gaseous CrCp(OH)⁺, quartet, cation of: (cyclopentadienyl)(hydroxo)chromium | ωB97X-D3(BJ) | shortest central atom–ligand distance d(Cr–C): 2.173 Å | maximum centre-to-ligand Cr–C distance: 2.219 Å | Cr–O interatomic distance: 1.719 Å | Cp–Cr–O bond angle: 162 degrees
gaseous Cr(C2H4)(CO)5⁻, doublet, in loosely held pieces, anion of: pentacarbonyl(ethylene)chromium | ωB97X-D3(BJ) | distance between the closest pair of chromium and carbon atoms: 1.815 Å